{"formula": "In₂AlSb₂As", "sg": "Cm", "xc": "PET-MAD-S 1.6 (machine-learned potential)", "energy of formation [eV/atom]": -0.3}
{"formula": "CaLiGa₃", "sg": "I-4m2", "case": "-1.5% uniaxial strain parallel to [100]", "xc": "DFT (PBEsol)", "volume [Å³/atom]": 19}